Task: estimate the r²SCAN+rVV10 result for AlInS3 quintuple layer of α-In2Se3 type (S-In-S-Al-S from the top) (reaction coordinate s = path length over all atoms, coherent switching at fixed lattice starting with the fourfold metal below and sixfold above, polar form: fourfold metal below) (remark: not checked against measurements).
Answer: relative energy ΔE at path coordinate s = 4.45 Å 309.0 meV per 5-atom cell